Calculated properties

At the r2SCAN+rVV10 level, Bi (01-15)/MgGeO3 (11-1), lattice match 3 (remark: this method failed a lab check: work of separation) shows a W_sep of 0.536 J/m².
At the r2SCAN+rVV10 level, LiF (100)/LiCoO2 (0001), lattice match 2 shows a W_sep of 0.714 J/m², a minimum atom–atom distance between film and substrate of 1.80 angstrom and an interface dipole barrier of 1.61 eV.